First-principles data

- InGaZnO₄ (amorphous, low density, 5.53 g/cm³), O atom (bonded to 1 In, 1 Ga and 1 Zn at 1.83 to 2.13 Å), undefected host, quenched structure no. 5: r2SCAN (remark: such values missed their lab check; a learned potential made the glass) ¹⁷O NMR quadrupolar coupling parameter C_Q 5.13 MHz, EFG tensor asymmetry 0.76